{"compound": "Ta2RuAu", "space_group": "Pmma", "system": "(001) surface", "method": "DFT (r2SCAN)", "ΔE_ads of undissociated H2O at the r²SCAN level [eV]": -0.68}